Computed values

[DD-PBE0 on HSE06 geometries] 4H-SiC in P63mc, V_C-Ga_Si, 4H, charge state 0, S = 1/2, hexagonal Si and quasi-cubic C sites, approximately Cs symmetry: spin population summed over all C atoms = 0.27 electrons, spin population summed over all Ga atoms = 0.02 electrons, spin population summed over all Si atoms = 0.71 electrons